With DFT (PBE), we obtain for stannite SnHgCu2Se4 a calculated E_LUMO − E_HOMO of 0.000 eV.
With SCAN, we obtain for P_Si (site 6 of 9) in GeSi3 [P3m1] (x_P = 11.1%) a calculated E_LUMO − E_HOMO of 0.000 eV.